* Sn2Rb2Te3 in P21/c, no. 14: r2SCAN+rVV10 modulus of rigidity 7 GPa, elastic modulus 17 GPa
* Pt6HfMg5 in Cmmm, no. 65: r²SCAN modulus of rigidity 62 GPa, elastic modulus 164 GPa
* Zn4Ir2Pr in P42/mnm, no. 136: r²SCAN modulus of rigidity 23 GPa, elastic modulus 64 GPa
* Y3IrO in Cmcm: r2SCAN+rVV10 modulus of rigidity 43 GPa, elastic modulus 112 GPa
* Nb5S8 in P63/mmc, no. 194: r²SCAN modulus of rigidity 64 GPa, elastic modulus 156 GPa
* AlO in Pnnm: r²SCAN modulus of rigidity 45 GPa, elastic modulus 112 GPa
* ZnCd2O3 in Imm2, no. 44: r²SCAN modulus of rigidity 22 GPa, elastic modulus 62 GPa
* Ni2RhB in Cmcm: r²SCAN modulus of rigidity 82 GPa, elastic modulus 221 GPa